Q: What does r²SCAN give for the Ac2Au (012) surface [Pnma]?
A: The surface energy per unit area is 0.76 J/m².